| Formula | Case | Functional | Remark | min E_seg vs. substitutional solute in bulk Ir (E_seg < 0: segregation favored) [eV] |
|---|---|---|---|---|
| Mo segregant at the Σ11 (113)[1-10] STGB in fcc Ir | solute coverage of one atom per 0.86 nm² | DFT (PBEsol) | the same calculation in r2SCAN missed its lab check | -0.05 |